DFT results

| Compound | Space group | Functional | Remark | Enthalpy of mixing ΔH_mix from the R-3m end members ScAlN2 and GaAlN2 [meV per atom] |
|---|---|---|---|---|
| Sc2GaAl3N6 | No. 12 | RPBE | doubtful: it includes the strain energy of another functional's geometry | 1.271 |